Calculated properties

[r²SCAN+rVV10] AuSrBaP [F-43m]: formation energy = -1.03 eV per atom
[HSE06] rutile MoO2 [P4_2/mnm]: computed band gap = 0.00 eV